First-principles data

According to HSE06, InGaAlPAs2 (#8) (remark: doubtful: it includes the strain energy of another functional's geometry) has a Ga2AlPAs2–In2AlPAs2 mixing energy (Cm endmembers as reference) of 2.520 meV per atom.